Within hybrid DFT (HSE06), LuCo3 [R-3m] is found to have a spin moment of lutetium of 0.32 Bohr magnetons and a spin moment of cobalt of 2.07 Bohr magnetons.